| compound | space group | case | functional | remark | maximum zone-center phonon frequency (no LO-TO splitting) [cm^-1] |
|---|---|---|---|---|---|
| ZnGeO₃ ilmenite | - | +2.4% biaxial strain in the (0001) plane, other dimensions held | r2SCAN | without LO-TO splitting | 669 |
| Cr₄MnMgSe₈ | #216 | - | r2SCAN | without LO-TO splitting | 296 |
| InPdCoSc | #216 | - | r2SCAN | without LO-TO splitting | 236 |
| PdTa₂ | #69 | - | r2SCAN | without LO-TO splitting | 175 |
| ordered In₀.₅Al₀.₅Sb | #115 | - | r2SCAN | without LO-TO splitting | 322 |
| Sc₂AsPSe₈ | #1 | on the lattice of Au2AsPSe8 | rVV10 | without LO-TO splitting | 401 |
| CdRb₂F₂I₂ | #139 | - | B3LYP+SOC | doubtful: it relaxed to a cell whose proportions differ from the given one's by over 8%; without LO-TO splitting | 202 |
| CuCdGaS3 | Cm | - | LDA | without LO-TO splitting | 383 |
| MnP-type PtSi | - | - | PET-MAD-S 1.6 (machine-learned potential) | without LO-TO splitting | 382 |
| CdHg₄SeTe₄ | #160 | on the lattice of Hg4ZnSeTe4 | PET-OMAD-S (machine-learned potential) | without LO-TO splitting | 171 |
| Sc₂C | #164 | +0.5% biaxial strain in the (0001) plane | r2SCAN | without LO-TO splitting | 467 |
| PtGe₂ | #58 | +2.4% uniaxial strain along [001] | r2SCAN | without LO-TO splitting | 244 |